* ordered SnS₁.₅Te₀.₅ (P1), neutral S vacancy (site 2 of 6), supercell of 24 atoms: rVV10 near-Fermi-level density of states (DOS, window half-width ≈ 0.4 eV) 0.259 states/eV per atom
* Sr2Cu3O5 (Cmmm): BLYP near-Fermi-level density of states (DOS, window half-width ≈ 0.4 eV) 0.269 states/eV per atom
* Sc5Co (C2/m), (100) surface, 10.1 Å film: HSEsol near-Fermi-level density of states (DOS, window half-width ≈ 0.2 eV) 0.843 states/eV per atom
* ZrCuAl (P-62m), (10-10) surface, 5.7 Å film: EAM (force field) surface energy γ 2.0 J m⁻²
* ScAlGe (I4/mmm), Pb incorporated on the Ge sublattice, 1/10 substitution: PBEsol near-Fermi-level density of states (DOS, window half-width ≈ 0.4 eV) 0.416 states/eV per atom
* CaPbTi₂O₆ (Amm2), neutral O self-interstitial, supercell of 40 atoms: PBEsol max. displacement of host atoms 0.775 Å
* ordered Hf₀.₇₅Zr₀.₂₅Se₁.₂₅Te₀.₇₅ (Cm): LDA E_form -1.1 eV atom⁻¹
* Cu₂HfS₃ (C2/m): PET-MAD-S 1.6+D3(BJ) (machine-learned potential) Voigt–Reuss–Hill shear modulus 24.01 GPa, VRH Young's modulus 63.53 GPa, Poisson's ratio (Hill) 0.323, isotropic aggregate VP 3.858 km/s, polycrystalline transverse sound velocity 1.973 km/s, Debye temperature ΘD from the average sound velocity 250.9 K